Simulation summary

crystal & system & theory & remark & quadrupole coupling C_Q of ¹⁷O [MHz] \\
\hline
low-density a-InGaZnO4 (ρ = 4.75 g/cm³) & O atom (bonded to 3 In and 1 Zn; 3.19 Å from the defect) at interstitial H (charge +1; as a hydroxyl; nearest metals In at 2.8 Å, In at 2.8 Å, Ga at 2.8 Å, In at 2.9 Å and Ga at 2.9 Å) & LAK on r2SCAN geometries & such values missed their lab check; a learned potential made the glass & 2.38 \\